Computed values

Y2MgAu (P4/mmm) | r2SCAN | total DOS at the Fermi energy calculated with SOC 0.78 per eV per atom
La₃Ir₇Zn₂ (R3̄m) | r2SCAN | total DOS at the Fermi energy calculated with SOC 0.39 per eV per atom | atomization energy per atom with SOC 5.61 eV per atom
LaCo₂Sb₂ (I4/mmm) | r2SCAN | total DOS at the Fermi energy calculated with SOC 0.42 per eV per atom
CuAgSn (Immm) | r2SCAN | total DOS at the Fermi energy calculated with SOC 0.36 per eV per atom
LaAu₄In (F4̄3m) | r2SCAN | total DOS at the Fermi energy calculated with SOC 0.17 per eV per atom
Ta3Nb4Pd (Pmmm) | r2SCAN | total DOS at the Fermi energy calculated with SOC 0.90 per eV per atom
Pd₂Hg₅ (P4/mbm) | r2SCAN | total DOS at the Fermi energy calculated with SOC 0.43 per eV per atom
Sr₅Pd₂Bi₅ (C2/m) | r²SCAN+rVV10 | total DOS at the Fermi energy calculated with SOC 0.22 per eV per atom
ScPd₅Te (P4/mmm) | r2SCAN | total DOS at the Fermi energy calculated with SOC 0.48 per eV per atom
Sr₂Ag₃AuSn₄ (P4̄m2) | r2SCAN | total DOS at the Fermi energy calculated with SOC 0.38 per eV per atom
WCrNi14 (P4/mmm) | r2SCAN | total DOS at the Fermi energy calculated with SOC 1.15 per eV per atom | atomization energy per atom with SOC 4.67 eV per atom
WPd3 (Pmmn) | r2SCAN | total DOS at the Fermi energy calculated with SOC 0.64 per eV per atom
Sc₂Au₂Al (P4/mbm) | r2SCAN | total DOS at the Fermi energy calculated with SOC 0.63 per eV per atom
KPb4O8 (Cm) | r2SCAN | total DOS at the Fermi energy calculated with SOC 0.11 per eV per atom
Sc₃Zr₃FeBi₂ (P6̄2m) | r2SCAN | total DOS at the Fermi energy calculated with SOC 0.55 per eV per atom
WCo₃Al₂ (P4/mmm) | r2SCAN | total DOS at the Fermi energy calculated with SOC 0.36 per eV per atom | atomization energy per atom with SOC 5.08 eV per atom